First-principles data

Crystal, Case, Theory, Remark, Result
V_O near the a-SiO2/a-InGaZnO4 interface, "layer: amorphous InGaZnO4, distance from interface 1: 2.2 Å, bonded atoms: 1 Ga + 1 In + 1 Zn, Fermi level: VBM of a-InGaZnO4, reference: O2 molecules", HSE06, one site in one model; not checked against measurements, E_f (q = +1) 1.72 eV; E_f (q = 0) 3.59 eV
CH3CH2CH2 adsorbed on Mo(111), -, rev-vdW-DF2, this method missed its lab check, energy of formation from CH4(g) and H2(g) 1.15 eV
RuO adsorbed on Ru(0001) precovered with 7.9 O per nm², 1.02 nm² cell, r2SCAN+rVV10//rev-vdW-DF2, the same calculation in rev-vdW-DF2 missed its lab check on clean surfaces, "formation energy with Ru(s), H2O(g) and H2(g) as reference states 2.70 eV; change in adsorbate binding energy from the clean surface (positive = weakened, negative = strengthened) 1.39 eV"
one F atom replacing one O atom in a-InGaZnO4, "on the oxygen site formerly bound to gallium at 1.86 Å, indium at 2.17 Å and zinc at 2.18 and 2.19 Å, Fermi energy at the conduction band edge, with respect to ½F2 and ½O2", DD-PBE0, a learned potential made the glass; not checked against measurements; one site in one model, E_f (q = +1) -0.49 eV; E_f (q = -1) -0.11 eV